free-standing (010) slab of monoclinic (P21/c) HfO₂ with 6 cation layers, H₂O adsorbed on both faces, 4 per 26 Å² on each by r2SCAN on r2SCAN+rVV10 geometries (remark: not checked against measurements; some molecules are loosely bound and turn easily; sensitive to the arrangement of H) → vacuum-level difference ΔE_vac between the two sides (absolute value) 0.00 eV